Simulation summary

With PBEsol+D3, we obtain for In6Ga2TeSe5S2 in Cm (remark: doubtful: it includes the strain energy of another functional's geometry) an In3GaSe3S–In3GaTe3S mixing energy (R3m endmembers as reference) of 8.934 meV per atom.